According to r²SCAN, the hafnium cobalt ruthenium boride Hf3Co2RuB3 in Amm2, #38 (remark: doubtful: it includes the strain energy of another functional's geometry) has an energy of mixing from HfRuB and HfCoB in the P-62m structure of 12.28 meV/atom.
According to PBEsol, the Zr_Nb defect (site 3 of 4) in Nb4AsP3 in Pmm2, #25 (under -2% of biaxial strain in the (001) plane ({001} on the underlying tetragonal axes), 25% Zr) has a lattice constant a of 3.271 Å, a lattice constant b of 3.290 Å, a lattice constant c of 11.99 Å, a mean distance from the doped site to its 6 nearest neighbours of 2.621 Å and a change in volume per atom of 3.324 %.
At the PBE+D3(BJ) level, the (11-20) surface plane of sodium bismuth sulfide NaBiS2 in R-3m, #166 (12.0 Å film) shows an ionization energy of 4.77 eV.
According to PW91, the (0001) surface of Ru2Ir in P-3m1 (19.7 Å film) has a density of states within about 0.2 eV of the Fermi level of 1.115 states/eV per atom.
According to PBEsol, the (11-20) surface plane of gallium aluminum antimonide GaAl2Sb3 in P3m1, #156 (4.4 Å film) has a surface energy of 0.52 J/m².
At the PET-OMat-S (machine-learned potential) level, a neutral Zn vacancy (next to 4 S) in Mg3Zn3S5Se in P3m1 (36-atom cell, from the pure elements) shows a formation energy of 3.90 eV.
At the LDA level, In2Ga2STe3 in P3m1, #156 shows a calculated gap between filled and empty levels of 0.180 eV.
According to PBE, In3Al2P3As2 in R3m, #160 has a volume of 25.3 Å³ per atom.
According to PBEsol, the Hg_Li defect in sodium lithium niobium oxide NaLiNb2O6 in R3, #146 (1 in 4) (remark: doubtful: it includes the strain energy of another functional's geometry) has a substitution energy of 4.82 eV.
At the PBEsol level, Si5C2Ge3(100) surface in I-4m2, #119 (3.6 Å film) shows a density of states within about 0.2 eV of the Fermi level of 0.193 states/eV per atom.
At the rev-vdW-DF2 level, the (110) surface plane of Ta-Mo compound TaMo4 in I4/m, #87 (14.9 Å film) shows a work function of 4.06 eV.
According to r2SCAN+D3(BJ), the niobium molybdenum rhenium sulfide NbMoReS6 in Cm, #8 has a formation energy of -1.07 eV per atom.
At the rev-vdW-DF2 level, the Si_Sb defect (site 2 of 4) in Sb2SeTe2 in Cm, #8 (25% Si) shows a lattice constant a of 20.11 Å, a lattice constant b of 4.109 Å, a lattice constant c of 7.127 Å, a mean distance from the doped site to its 6 nearest neighbours of 2.832 Å and a change in volume per atom of -5.267 %.
According to LDA, the V_Sb^{0} defect in half-Heusler YPdSb (24-atom cell, from the pure elements) (remark: doubtful: it includes the strain energy of another functional's geometry) has a formation energy of 4.53 eV.
According to PW91, CsPbBrCl2 perovskite in P4/mmm, #123 (remark: doubtful: it includes the strain energy of another functional's geometry) has an energy of mixing from CsPbCl3 and CsPbBr3 in the Pm-3m structure of 2.379 meV/atom.
At the PBE level, diamond-cubic Ge(111) surface (10.0 Å film, hydrogen-capped) shows an ionization energy of 4.54 eV.